## sodium hexachlorohafnate (space group R-3)
HSE06+D3 results
magnetization M: 0.00 μB/atom